Calculated properties

| crystal | symmetry | system | functional | remark | average electron effective mass [mₑ] | measured |
|---|---|---|---|---|---|---|
| K2PdBr4 | P4/mmm | uniaxial ε_[001] = +3%, ε_⊥ = 0 | DFT-LDA | - | 0.64 | - |
| NaCl-type NaI | - | external pressure of 0.5 GPa | DFT (PBEsol) | - | 0.25 | - |
| HfSiC2 | R3m | - | DFT (PBE) | doubtful | 0.62 | - |
| diamond (C) | - | +1% (001) biaxial strain | revPBE | - | 0.40 | unstrained C (diamond, Fd-3m): electron mass 0.386 m_e (single crystal, conductivity, time-resolved cyclotron resonance) |
| ordered Mg0.5Zn0.5O | P4/mmm | +2.4% (001) biaxial strain | AM05 | - | 0.22 | - |
| rock-salt SrS | Fm-3m | -0.75% (001) biaxial strain | PBE+D3(BJ) | doubtful | 0.41 | - |
| ordered Mg0.25Zn0.75O | P-43m | - | DFT (PBEsol) | - | 0.21 | - |
| YScGaN3 | P3m1 | - | DFT-LDA | - | 0.35 | - |
| YAlN2 | P3m1 | - | DFT (PBE) | - | 0.25 | - |
| Li4Cl3F | Pm-3m | - | DFT-LDA | - | 0.48 | - |
| B1 CaTe | - | - | DFT (PBE) | - | 0.34 | - |
| cuprite Cu2O | - | +1% (001) biaxial strain | RPBE | - | 0.94 | unstrained Cu2O (cuprite, Pn-3m): electron mass 0.99 m_e (polaron mass, before polaron correction) |